First-principles data

Task: estimate the r²SCAN result for ZrMn<sub>6</sub>AlSn<sub>5</sub> intermetallic [P-6m2, #187].
Answer: normalized volume derivative of the magnetic moment, (V/M)(dM/dV) 1.02 and B 70.5 GPa

Task: estimate the r2SCAN+rVV10 result for I-AuBr.
Answer: mean Bader basin volume V<sub>Bader</sub> of Au 25.5 Å3 and mean Bader basin volume V<sub>Bader</sub> of Br 29.7 Å3